We ran r2SCAN+rVV10 on the rhombohedral As2Te2Se(0001) surface [No. 166] and found that its ionization energy is 4.98 eV.